| formula | space group | method | remark | total magnetic moment per atom [Bohr magnetons per atom] |
|---|---|---|---|---|
| NiO(OH) | P21/c | r2SCAN+U | - | 0.25 |
| DyAl3Ge3 | R3, #146 | DFT-r2SCAN | 4f moments left out | 0.00 |
| Ni9Ga | P-1, #2 | DFT-PBE | - | 0.41 |
| ordered PdSe1.5S0.5 | P21, #4 | optB88-vdW | - | 0.00 |
| Mg2PtO4 | Pbam, #55 | DFT-r2SCAN | - | 0.00 |
| LiSr2MnN4 | P21, #4 | DFT-r2SCAN | - | 0.00 |
| Li13Cr5O18 | C2/c, #15 | r2SCAN+U | the magnetic order is undecided | 0.19 |
| Gd3GaS6 | Pnnm, #58 | DFT-PBE | - | 0.70 |